PtPdCu6 in #123, Ni substituting for Pd, substituted fraction x = 1/4
functional: r²SCAN
ΔE_sub: 0.66 eV

Fe4Co2Pt5Ni5 in Amm2, Ga substituting for Pt (next to 2 Co, 4 Fe, 2 Ni and 4 Pt), 1 in 10
functional: r2SCAN+rVV10
remark: doubtful: it includes the strain energy of another functional's geometry
ΔE_sub: -0.36 eV

Mg2IrInO6 in #146, Ni substituting for Ir, substituted fraction x = 1/4
functional: r²SCAN
remark: not the ground state
ΔE_sub: 0.27 eV

cubic elpasolite Cs2KInCl6, Cd substituting for In, substituted fraction x = 1/4
functional: PET-OMat-S+D3(BJ) (machine-learned potential)
ΔE_sub: 1.77 eV

ZrPdAs in P31m, Nb substituting for Zr, 1 in 9
functional: HSE06
ΔE_sub: 1.45 eV

LaZn3In in #12, Ga substituting for Zn (4-fold site), substituted fraction x = 1/18
functional: r²SCAN
ΔE_sub: -0.44 eV

Sc2NbPt9 in #123, Ir substituting for Pt (site 2 of 4), substituted fraction x = 1/18
functional: LDA
remark: doubtful: it includes the strain energy of another functional's geometry
ΔE_sub: 0.74 eV

luzonite Cu3AsS4, Ir substituting for As, substituted fraction x = 1/4
functional: TM
remark: doubtful: it includes the strain energy of another functional's geometry
ΔE_sub: 0.48 eV

Au7Ag5 in #12, Zn substituting for Ag (next to 5 Ag and 7 Au), substituted fraction x = 1/15
functional: PET-MAD-S 1.6 (machine-learned potential)
ΔE_sub: -0.24 eV

W2SSe3 in P3m1, Mo substituting for W (site 4 of 4), 1 in 12
functional: r²SCAN
remark: doubtful: it includes the strain energy of another functional's geometry
ΔE_sub: -0.42 eV

Ti4NbAl11 in #99, Ta substituting for Nb, substituted fraction x = 1/4
functional: MS1
remark: doubtful: it includes the strain energy of another functional's geometry
ΔE_sub: 0.27 eV

In2Si2O7 in Fd-3m, Ge substituting for O (4-fold site), 1 in 28
functional: r2SCAN+D3(BJ)
ΔE_sub: 9.49 eV